First-principles data

formula; theory; shortest C-Ir distance (adsorbate C, surface Ir) [Å]; shortest O-Ir distance (adsorbate O, surface Ir) [Å]; maximum C–C bond distance in the adsorbate [Å]; longest intra-adsorbate C-H bond length [Å]; C-O bond length of the adsorbed species [Å]
CCHCHCCHO/Ir(111); rev-vdW-DF2; 2.00; 2.11; 1.50; 1.10; 1.27